LDA predicts that HfO2 (polar orthorhombic Pca2₁) doped with Be on 3.12% of the cation sublattice and charge-balanced by vacancies on 1.56% of O sites (stress-free, one Hf31BeO63 SQS, monodomain, 1 = long axis, 3 = polarization direction with fluorite as the nonpolar reference) (remark: not checked against measurements) has a stiffness matrix element C11 of 397 GPa, a stiffness matrix element C22 of 390 GPa, a stiffness matrix element C33 of 372 GPa, a stiffness matrix element C23 of 128 GPa, a stiffness matrix element C13 of 129 GPa and a stiffness matrix element C12 of 162 GPa.

r²SCAN gives wurtzite-type AlN with calcium substituted on 16.7% and tin on 16.7% of the cation sites (cell and ions relaxed to zero stress, one Al32Ca8Sn8N48 SQS cell, single ferroelectric domain) (remark: not checked against measurements) a stiffness matrix element C11 of 282 GPa, a stiffness matrix element C12 of 118 GPa, a stiffness matrix element C13 of 100 GPa, a stiffness matrix element C33 of 264 GPa and a stiffness matrix element C44 of 81 GPa.

r²SCAN+rVV10 predicts that the polar Pca2₁ phase of ZrO2 with 6.25 cat.% Ti ((111) film, +2% biaxial strain, Zr30Ti2O64 SQS cell, single domain, axis 1 = long axis, axis 3 ∥ P (fluorite reference)) (remark: not checked against measurements) has a stiffness matrix element C11 of 247 GPa, a stiffness matrix element C22 of 356 GPa, a stiffness matrix element C33 of 362 GPa, a stiffness matrix element C23 of 109 GPa, a stiffness matrix element C13 of 60 GPa and a stiffness matrix element C12 of 82 GPa.

GGA-PBEsol gives cation-deficient wurtzite AlN with 2.08% of cation sites vacant to compensate O on 6.25% of anion sites ((0001) film at -1% biaxial strain, Al47N45O3 cell, single domain) (remark: not checked against measurements) a stiffness matrix element C11 of 377 GPa, a stiffness matrix element C12 of 144 GPa, a stiffness matrix element C13 of 105 GPa, a stiffness matrix element C33 of 363 GPa and a stiffness matrix element C44 of 103 GPa.

HSE gives wurtzite-structure Al0.75Sc0.25N with 8.33% of its cation sites occupied by Y (cell and ions relaxed to zero stress, one Al32Sc12Y4N48 SQS cell, single ferroelectric domain) (remark: not checked against measurements) a stiffness matrix element C11 of 296 GPa, a stiffness matrix element C12 of 147 GPa, a stiffness matrix element C13 of 128 GPa, a stiffness matrix element C33 of 221 GPa and a stiffness matrix element C44 of 98 GPa.

r²SCAN predicts that HfO2 (polar orthorhombic Pca2₁) doped with Sc on 6.25% of the cation sublattice and charge-balanced by vacancies on 1.56% of O sites ((001) film, 0% biaxial strain, Hf30Sc2O63 SQS cell, single domain, axis 1 = long axis, axis 3 ∥ P (fluorite reference)) (remark: not checked against measurements) has a stiffness matrix element C11 of 376 GPa, a stiffness matrix element C22 of 403 GPa, a stiffness matrix element C33 of 406 GPa, a stiffness matrix element C23 of 132 GPa, a stiffness matrix element C13 of 111 GPa and a stiffness matrix element C12 of 144 GPa.

GGA-PBEsol predicts that polar orthorhombic (Pca21) ZrO2 with Gd on 6.25% of the cation sites, Ga on 6.25% of the cation sites and compensating vacancies on 3.12% of the O sites (stress-free, one quasi-random Zr28Gd2Ga2O62 cell, single domain, axis 1 the long one and 3 along the polarization as counted from fluorite) (remark: not checked against measurements) has a stiffness matrix element C11 of 305 GPa, a stiffness matrix element C22 of 316 GPa, a stiffness matrix element C33 of 353 GPa, a stiffness matrix element C23 of 119 GPa, a stiffness matrix element C13 of 104 GPa and a stiffness matrix element C12 of 125 GPa.

LDA gives wurtzite AlN with La on 16.7% of the cation sites, with the dopants filling whole columns along c (stress-free, Al40La8N48 cell, single domain) (remark: not checked against measurements) a stiffness matrix element C11 of 284 GPa, a stiffness matrix element C12 of 136 GPa, a stiffness matrix element C13 of 100 GPa, a stiffness matrix element C33 of 359 GPa and a stiffness matrix element C44 of 78 GPa.

GGA-PBEsol gives wurtzite GaN with La on 33.3% of the cation sites ((0001) film at -1% biaxial strain, one quasi-random Ga32La16N48 cell, single domain) (remark: not checked against measurements) a stiffness matrix element C11 of 167 GPa, a stiffness matrix element C12 of 96 GPa, a stiffness matrix element C13 of 95 GPa, a stiffness matrix element C33 of 213 GPa and a stiffness matrix element C44 of 33 GPa.

HSE predicts that Hf-doped wurtzite ZnO with Hf on 2.08% of cation sites and charge-compensating vacancies on 2.08% of cation sites (cell and ions relaxed to zero stress, one Zn46HfO48 SQS cell, single ferroelectric domain) (remark: not checked against measurements) has a stiffness matrix element C11 of 201 GPa, a stiffness matrix element C12 of 115 GPa, a stiffness matrix element C13 of 96 GPa, a stiffness matrix element C33 of 189 GPa and a stiffness matrix element C44 of 42 GPa.

LDA gives Hf0.5Zr0.5O2 (polar orthorhombic Pca2₁) doped with Lu on 6.25% of the cation sublattice and charge-balanced by vacancies on 1.56% of O sites ((111) film, -2% biaxial strain, Hf15Zr15Lu2O63 SQS cell, single domain, axis 1 = long axis, axis 3 ∥ P (fluorite reference)) (remark: not checked against measurements) a stiffness matrix element C11 of 430 GPa, a stiffness matrix element C22 of 407 GPa, a stiffness matrix element C33 of 390 GPa, a stiffness matrix element C23 of 146 GPa, a stiffness matrix element C13 of 158 GPa and a stiffness matrix element C12 of 196 GPa.

r²SCAN+rVV10 predicts that wurtzite-structure Al0.83Sc0.17N with 4.17% of its cation sites occupied by In (cell and ions relaxed to zero stress, one Al38Sc8In2N48 SQS cell, single ferroelectric domain) (remark: not checked against measurements) has a stiffness matrix element C11 of 342 GPa, a stiffness matrix element C12 of 143 GPa, a stiffness matrix element C13 of 124 GPa, a stiffness matrix element C33 of 290 GPa and a stiffness matrix element C44 of 104 GPa.

GGA-PBEsol gives Hf0.5Zr0.5O2 (polar orthorhombic Pca2₁) doped with Gd on 6.25% of the cation sublattice and charge-balanced by vacancies on 1.56% of O sites ((001) film, +2% biaxial strain, Hf15Zr15Gd2O63 SQS cell, single domain, axis 1 = long axis, axis 3 ∥ P (fluorite reference)) (remark: not checked against measurements) a stiffness matrix element C11 of 247 GPa, a stiffness matrix element C22 of 340 GPa, a stiffness matrix element C33 of 329 GPa, a stiffness matrix element C23 of 105 GPa, a stiffness matrix element C13 of 77 GPa and a stiffness matrix element C12 of 80 GPa.

r²SCAN+rVV10 predicts that polar orthorhombic (Pca21) ZrO2 with Ce on 12.5% of the cation sites (stress-free, one quasi-random Zr28Ce4O64 cell, single domain, axis 1 the long one and 3 along the polarization as counted from fluorite) (remark: not checked against measurements) has a stiffness matrix element C11 of 349 GPa, a stiffness matrix element C22 of 376 GPa, a stiffness matrix element C33 of 367 GPa, a stiffness matrix element C23 of 132 GPa, a stiffness matrix element C13 of 116 GPa and a stiffness matrix element C12 of 143 GPa.

r²SCAN+rVV10 predicts that polar orthorhombic HfO2 (space group Pca2_1) with 3.12% of the cations replaced by Y and 3.12% by Ta (stress-free, one Hf30YTaO64 SQS, monodomain, 1 = long axis, 3 = polarization direction with fluorite as the nonpolar reference) (remark: not checked against measurements) has a stiffness matrix element C11 of 402 GPa, a stiffness matrix element C22 of 414 GPa, a stiffness matrix element C33 of 400 GPa, a stiffness matrix element C23 of 134 GPa, a stiffness matrix element C13 of 118 GPa and a stiffness matrix element C12 of 156 GPa.

GGA-PBEsol predicts that wurtzite-type AlN with magnesium substituted on 16.7% and zirconium on 16.7% of the cation sites ((0001) film, -1% biaxial strain, one Al32Mg8Zr8N48 SQS, single-domain) (remark: not checked against measurements) has a stiffness matrix element C11 of 294 GPa, a stiffness matrix element C12 of 142 GPa, a stiffness matrix element C13 of 120 GPa, a stiffness matrix element C33 of 234 GPa and a stiffness matrix element C44 of 84 GPa.

r²SCAN gives wurtzite-structure GaN with 8.33% of its cation sites occupied by Dy (cell and ions relaxed to zero stress, one Ga44Dy4N48 SQS cell, single ferroelectric domain) (remark: not checked against measurements) a stiffness matrix element C11 of 319 GPa, a stiffness matrix element C12 of 131 GPa, a stiffness matrix element C13 of 106 GPa, a stiffness matrix element C33 of 332 GPa and a stiffness matrix element C44 of 87 GPa.

LDA gives wurtzite-structure GaN with 25% of its cation sites occupied by Sc (cell and ions relaxed to zero stress, one Ga36Sc12N48 SQS cell, single ferroelectric domain) (remark: not checked against measurements) a stiffness matrix element C11 of 303 GPa, a stiffness matrix element C12 of 147 GPa, a stiffness matrix element C13 of 125 GPa, a stiffness matrix element C33 of 269 GPa and a stiffness matrix element C44 of 79 GPa.

HSE gives polar orthorhombic (Pca21) Hf0.5Zr0.5O2 with Si on 3.12% of the cation sites and uncompensated vacancies on 1.56% of the O sites (stress-free, one quasi-random Zr16Hf15SiO63 cell, single domain, axis 1 the long one and 3 along the polarization as counted from fluorite) (remark: not checked against measurements) a stiffness matrix element C11 of 333 GPa, a stiffness matrix element C22 of 381 GPa, a stiffness matrix element C33 of 383 GPa, a stiffness matrix element C23 of 123 GPa, a stiffness matrix element C13 of 93 GPa and a stiffness matrix element C12 of 121 GPa.

r²SCAN+rVV10 predicts that HfO2 (polar orthorhombic Pca2₁) doped with B on 6.25% of the cation sublattice and charge-balanced by vacancies on 1.56% of O sites (stress-free, one Hf30B2O63 SQS, monodomain, 1 = long axis, 3 = polarization direction with fluorite as the nonpolar reference) (remark: not checked against measurements) has a stiffness matrix element C11 of 356 GPa, a stiffness matrix element C22 of 376 GPa, a stiffness matrix element C33 of 384 GPa, a stiffness matrix element C23 of 125 GPa, a stiffness matrix element C13 of 116 GPa and a stiffness matrix element C12 of 137 GPa.

HSE predicts that Hf-doped wurtzite Al0.75Sc0.25N with Hf on 12.5% of cation sites and charge-compensating vacancies on 4.17% of cation sites (cell and ions relaxed to zero stress, one Al28Sc12Hf6N48 SQS cell, single ferroelectric domain) (remark: not checked against measurements) has a stiffness matrix element C11 of 287 GPa, a stiffness matrix element C12 of 158 GPa, a stiffness matrix element C13 of 126 GPa, a stiffness matrix element C33 of 190 GPa and a stiffness matrix element C44 of 114 GPa.

LDA predicts that wurtzite-type AlN with beryllium substituted on 16.7% and silicon on 16.7% of the cation sites (cell and ions relaxed to zero stress, one Al32Be8Si8N48 SQS cell, single ferroelectric domain) (remark: not checked against measurements) has a stiffness matrix element C11 of 395 GPa, a stiffness matrix element C12 of 132 GPa, a stiffness matrix element C13 of 109 GPa, a stiffness matrix element C33 of 380 GPa and a stiffness matrix element C44 of 120 GPa.

GGA-PBEsol gives Pca2_1 HfO2:(La,Y) with 6.25% La and 6.25% Y on the cation sublattice and 3.12% charge-compensating V_O on the O sublattice (stress-free, one Hf28La2Y2O62 SQS, monodomain, 1 = long axis, 3 = polarization direction with fluorite as the nonpolar reference) (remark: not checked against measurements) a stiffness matrix element C11 of 344 GPa, a stiffness matrix element C22 of 369 GPa, a stiffness matrix element C33 of 373 GPa, a stiffness matrix element C23 of 133 GPa, a stiffness matrix element C13 of 119 GPa and a stiffness matrix element C12 of 144 GPa.

HSE predicts that Zr-doped wurtzite Al0.75Sc0.25N with Zr on 12.5% of cation sites and charge-compensating vacancies on 4.17% of cation sites (cell and ions relaxed to zero stress, one Al28Sc12Zr6N48 SQS cell, single ferroelectric domain) (remark: not checked against measurements) has a stiffness matrix element C11 of 284 GPa, a stiffness matrix element C12 of 157 GPa, a stiffness matrix element C13 of 124 GPa, a stiffness matrix element C33 of 194 GPa and a stiffness matrix element C44 of 111 GPa.